Within MACE-MPA-0 (machine-learned potential), Hg6S2Se3Te (P3m1) is found to have a compression modulus of 40 GPa.